Formula; Symmetry; Functional; Result
C10H18Br2N4Te2Sn; P-1, triclinic; rVV10; theoretical direct band gap 2.494 eV
LiBaCa3B3N6; R-3m, rhombohedral; HSE; "volumetric mass density 3.331 g/cm^3; average nearest-neighbour interatomic distance 1.771 Å; lattice constant a 9.859 Å; c 6.768 Å; ⟨d⟩ from the Ca site to its 6 NNs 2.534 Å"